Simulation summary

## MoO2Cl2 on the (110) surface of molybdenum precovered with 7.1 CH3 species per nm², A = 1.12 nm²
rev-vdW-DF2 results
shortest bond from adsorbate Mo to surface Mo: 2.56 Å
shortest bond from adsorbate Cl to surface Mo: 2.65 Å
shortest bond from adsorbate O to surface Mo: 2.05 Å
longest Mo-Cl bond length within the adsorbate: 2.43 Å
longest Mo-O bond length within the adsorbate: 2.13 Å

## the aqueous equilibrium [Fe(C6H5N3)(H2O)5]²⁺ ⇌ [Fe(C6H4N3)(H2O)5]⁺ + H⁺, ligand, in any protonation state: benzotriazole
ωB97M-V/C-PCM//B3LYP-D4 with no outer waters and a literature proton hydration energy results
remark: the same calculation in ωB97M-V/SMD missed its lab check
pKa at 25 °C: 2.5

## monoclinic zirconia, substitutional Hg on the Zr site, charge -2, atom: Zr with 7 O at 1.96 to 2.33 Å, 3.9 Å from the defect
r2SCAN meta-GGA results
Bader charge of Zr (ground state): 2.63 e
change in the Bader charge of Zr (from the perfect crystal): -0.03 e

## bare W(110) surface, reaction Ru(tmm)(CO)3 → Ru(tmm)(CO)2* + CO* (Ru(tmm)(CO)3 = tricarbonyl(trimethylenemethane)ruthenium) at a full inhibitor layer of butylphosphonic acid (bound by BuPO3H2 → PC4H10O3* + ½ H2; 5.4 per nm²), supercell area of 1.48 nm²
optB88-vdW//r²SCAN+rVV10 results
remark: not checked against measurements; from a constrained structure, not a true saddle; the inhibitors move aside, over an unknown barrier
transition-state energy (relative to the separated reactants): 8.22 eV
activation barrier (from the adsorbed state): 8.81 eV
shift of the transition-state energy by the inhibitor (inhibited less uninhibited surface, each at its best site): 12.77 eV

## titanium–selenium neutral-atom pair in isolation, lowest electronic state found, head-on collision, vs. center-of-mass energy
scalar-relativistic r²SCAN results
remark: not checked against measurements; r2SCAN's free Ti atom has a configuration that isn't the lowest in CCSD(T)
distance of closest approach (at 1 eV): 1.693 Å
distance of closest approach (at 3 eV): 1.637 Å
distance of closest approach (at 10 eV): 1.500 Å
distance of closest approach (at 30 eV): 1.295 Å
distance of closest approach (at 100 eV): 1.027 Å

## fluorinated β-Ga2O3(010) with 11.6 F/nm², reaction Ga* + F* + Hhfac(g) → Ga(hfac)* + HF(g) at a top Ga atom (originally bonded to 3 F and 2 O), cell area 1.37 nm²
RPBE//r²SCAN+rVV10 results
remark: not checked against measurements; a state may be metastable; the surface is metastable, as it has a lower form
reaction energy of the ligand's uptake: 0.51 eV

## Tl3Lu5 (P63/mcm), cell and coordinates from the r²SCAN meta-GGA
HSE06 + Boltzmann transport with a constant mean free path results
remark: not checked against measurements
transverse orbital magnetoresistance Δρ/ρ (averaged over three axes, with field times mean free path at 100 T nm): 4.7 %
transverse orbital magnetoresistance Δρ/ρ (averaged over three axes, with field times mean free path at 1000 T nm): 110 %
longitudinal orbital magnetoresistance Δρ/ρ (averaged over three axes, with field times mean free path at 100 T nm): 1.9 %
longitudinal orbital magnetoresistance Δρ/ρ (averaged over three axes, with field times mean free path at 1000 T nm): 30 %

## YAG (YAG) (Ia-3d), substitutional Ga on the Y site
HSE06 hybrid DFT results
distance from the Ga atom to its nearest neighbour, O (charge +3): 1.92 Å
displacement of the Ga atom from the lattice site (charge +3): 0.69 Å
distance from the Ga atom to its nearest neighbour, O (charge +2): 1.97 Å
displacement of the Ga atom from the lattice site (charge +2): 0.61 Å
distance from the Ga atom to its nearest neighbour, O (charge +1): 1.93 Å
displacement of the Ga atom from the lattice site (charge +1): 0.68 Å

## copper dialuminide (CuAl2) (I4/mcm), free-standing 0.96 nm diameter [001] nanowire, 24 atoms per unit cell, composition Al16Cu8
PBEsol on rescaled r²SCAN geometries results
remark: partly reconstructed from the ideal cut
density of states at the Fermi level: 0.307 states/(eV atom)

## GaEt3 adsorbed on bare Rh(111), coverage 1.01 per nm², reacted: split into GaC2H5 (on Rh) and 2 × C2H5 (on Rh), 2 Ga-C bonds opened
vdW-DF2 results
remark: the same calculation in r2SCAN+rVV10 missed its lab check; other products may be lower
reactive adsorption energy from the gas (negative if exothermic): -2.00 eV

## amorphous InGaZnO4, Zn atom (with a share of the trapped electrons; neighbours O at 2.05, 2.07 and 2.09 Å; nearest metal Ga at 2.49 Å; 3.54 Å from the defect) at an O vacancy (charge 0; the missing O was bonded to 2 Ga and 1 Zn; nearest metals Ga at 2.3 Å, Zn at 2.7 Å, Ga at 3.1 Å, Ga at 3.2 Å and Zn at 3.5 Å)
LAK ΔSCF on r²SCAN geometries results
remark: not checked against measurements; a learned potential made the glass; includes a lasting rearrangement of the glass
core-level Zn 2p binding-energy shift (relative to its element's mean in the defect-free film): 0.10 eV

## silicon-doped InAs (F-43m) with a dopant concentration of 2.8×10²⁰ atoms/cm³ (1.56% of the indium replaced), neutral dopants in a periodic supercell, undoped r2SCAN+rVV10 lattice parameters
r2SCAN meta-GGA results
remark: not checked against measurements
change from spin-orbit coupling in the Fermi level's depth in the band (undoped host with as many electrons in rigid bands): -0.001 eV

## gaseous Mo(OMe), name: methoxomolybdenum
CCSD(T)//ωB97X-D3(BJ) results
remark: not checked against measurements
vertical ionization energy: 7.38 eV
adiabatic ionization energy: 7.10 eV
vertical electron affinity: 0.74 eV
adiabatic electron affinity: 0.80 eV
anion vertical detachment energy: 0.81 eV

## the aqueous cleavage of the Si-Si bond of SiH-Si under the dimer of a nine-atom cage cut from Si(100) and capped with H (a cluster model of silicon) by water, 3 further explicit waters, in pure water, direct path with no adduct
ωB97M-V/C-PCM//B3LYP-D4 results
remark: this method missed its lab check
Gibbs energy of the reactant complex relative to the separated reactants (25 °C): 28.9 kJ/mol
Gibbs energy of the first transition state relative to the separated reactants (Si-O forms, Si-Si breaks and 2 H transfers, 25 °C): 142.0 kJ/mol
Gibbs energy of the intermediate relative to the separated reactants (with the bond broken and a new group on the center, 25 °C): 120.5 kJ/mol
Gibbs energy of the second transition state relative to the separated reactants (2 H transfers, 25 °C): 120.1 kJ/mol
Gibbs energy of the product complex relative to the separated reactants (25 °C): -32.6 kJ/mol

## SiOₓ glass (x = 1.75, simulated as Si40O70), one Ar atom, single-cell bottleneck in a ring containing 7 silicon and 7 oxygen atoms, center-to-nearest-atom distance 1.89 Å in the pristine glass, closest approach 2.57 Å between Ar and O, evaluated at the transition state
r²SCAN+rVV10 results
remark: the glass is a bond-switching model
harmonic wavenumber of the guest with the glass held still (highest mode): 260 cm-1
harmonic wavenumber of the guest with the glass held still (2nd highest mode): 150 cm-1

## MeOH adsorbed on bare Si(100), with buckled dimers (p(2×2)), molecular adsorption, coverage 0.85 nm⁻²
ωB97M-V//r²SCAN+rVV10 results
remark: the same calculation in r2SCAN+rVV10 missed its lab check
adsorption energy (negative if bound): -1.33 eV